Formula, Space group, Method, Result
NaPdS3U, "Cmcm, orthorhombic", r2SCAN meta-GGA, nearest-neighbour Pd–S distance 2.37 angstrom; nearest-neighbour U–S distance 2.67 angstrom; nearest-neighbour Na–S distance 2.97 angstrom
B6Ba8EuN12, "Pm-3m, cubic", r2SCAN with spin–orbit coupling, orbital contribution to the Eu magnetic moment with spins oriented along the a axis -0.074 Bohr magnetons
Cl8Fe2RbTl, "C2/m, monoclinic", r2SCAN+U+rVV10, calculated band gap 2.6 eV
Co3Ge4La2Zn, "P-4m2, tetragonal", r2SCAN meta-GGA, principal EFG component V_zz at the La site 5.25 ×10²¹ V/m²; η_Q(La) 0.68; magnitude of the La quadrupole coupling constant 26.2 MHz; highest nuclear quadrupole resonance frequency of lanthanum 5.34 MHz; principal EFG component V_zz at the Zn site -1.37 ×10²¹ V/m²; η_Q(Zn) 0.00